Calculated properties

A neutral astatine antisite on the phosphorus site in At1 P1 Sr2 (R-3m) (28 atoms/cell) was studied in DFT (PBEsol), where its calculated widest gap near the Fermi level equals 1.468 eV and its calculated gap between filled and empty levels equals 0.000 eV.

Within DFT (r2SCAN), Mg4ZrNb3N8 (R-3m) is found to have a density of states within about 0.4 eV of the Fermi level of 0.273 states/eV per atom.

Within DFT (PBEsol), the Au5 In4 Ni1 (110) surface (C2/m) (11.8 Å thin film) is found to have a density of states within about 0.2 eV of the Fermi level of 0.436 states/eV per atom.

Nb2 O6 Y1 (C2/m) was studied in DFT (PBEsol), where its bulk modulus equals 134 GPa.

Within M06-SX, Ag2 Cu1 In1 Se4 Ti1 (P-42m) is found to have a calculated band gap of 2.22 eV.

orthorhombic PtSi (Pnma) was studied in LDA (VWN), where its density of states within about 0.4 eV of the Fermi level equals 0.244 states/eV per atom.

Within DFT (r2SCAN), Pb2HgSnTeSe3 (Pm) (remark: doubtful: the cell and its end members may not have kept one structure) is found to have an energy of mixing from Pb2HgSnTe4 and Pb2HgSnSe4 in the P2/m structure of -4.371 meV/atom.

Within DFT (r2SCAN), Te substituting for Se in Pd5InSe (P4/mmm) (1 in 4) is found to have a substitution energy of -0.15 eV.

Y2ScN3 (P-3m1) was studied in PET-MAD-S 1.6 (machine-learned potential), where its lowest optical phonon at the zone centre (negative if imaginary) equals 125.3 cm⁻¹.

Within SevenNet-l3i5 (machine-learned potential), Br substituting for S (next to 3 Mo) in WMoSTe3 (P3m1) (1 in 6) (remark: doubtful: it includes the strain energy of another functional's geometry) is found to have a substitution energy of 0.46 eV.

Within DFT (r2SCAN), the In3 Zn2 (101) surface (P4/mbm) (12.6 Å thin film) is found to have a surface energy of 0.47 J/m2.

Within BEEF-vdW, Ca2 Cd1 Pt2 (Immm) is found to have a density of states within about 0.2 eV of the Fermi level of 0.407 states/eV per atom.